First-principles data

Compound, Symmetry, Functional, Result
Mg7 Sc2, P-31m, r2SCAN, principal component of the electric field gradient at the scandium site 1.13 ×10²¹ V/m²; EFG asymmetry parameter η at the Sc site 0.95; modulus of the scandium nuclear quadrupole coupling e²Qq/h 6.00 MHz; highest Sc NQR frequency 1.16 MHz
Al2PuCmO6, Cm, HSE06, calculated smallest direct gap 3.12 eV